First-principles data

Si(111), with one OH on each top Si atom, reaction O-H* + SiMe3(NMe2) → O-SiMe3* + HNMe2 (first ligand exchange), 1.15 nm² cell
functional: r2SCAN+rVV10
ΔZPE‡ (transition state minus adsorbed state): 0.05 eV
ΔE_ZPE of the TS with respect to the separated reactants: 0.04 eV
zero-point correction to E_ads before reaction: 0.00 eV
change in zero-point energy from the separated reactants to the separated products: 0.06 eV